r2SCAN meta-GGA predicts that CoPSc (No. 157) has a mean density of states in a window of roughly ±0.4 eV centred on E_F of 0.370 states/eV per atom, a spin polarization near the Fermi level of -49.58 % and a largest local magnetic moment (spin contribution) of 1.210 μB.

OFR2 predicts that Pt₂S₂Te₄Zr (No. 156) has a mean density of states in a window of roughly ±0.4 eV centred on E_F of 0.404 states/eV per atom.

r2SCAN+SOC predicts that Ga₃Ge₂RuSc₃ (No. 157) has a mean density of states in a window of roughly ±0.4 eV centred on E_F of 0.262 states/eV per atom.

r2SCAN-L predicts that AlCu₃Te₄ (No. 215) has a mean density of states in a window of roughly ±0.4 eV centred on E_F of 0.532 states/eV per atom.

TM gives a Zr-for-Ca substitution (ZrCa) (next to 12 Au and 2 Ca) in Au₃BiCa₂ (No. 191) (1 out of 12) (remark: doubtful) a mean density of states in a window of roughly ±0.4 eV centred on E_F of 0.364 states/eV per atom.

r2SCAN+SOC gives a neutral Ta-on-Ga antisite (TaGa) (site 1 of 2) in Ga₄Rh₅Ta (No. 123) (40 atoms per supercell) a mean density of states in a window of roughly ±0.4 eV centred on E_F of 0.384 states/eV per atom.

DFT-LDA predicts that a neutral Ga-on-As antisite (GaAs) in AsBa₂GaP (No. 59) (30 atoms per supercell) has a mean density of states in a window of roughly ±0.4 eV centred on E_F of 0.372 states/eV per atom.

r2SCAN meta-GGA gives a Nb-for-Sc substitution (NbSc) (site 2 of 2) in Ga₁₂Sc₃Zr (No. 123) (1 out of 6) a mean density of states in a window of roughly ±0.4 eV centred on E_F of 0.363 states/eV per atom.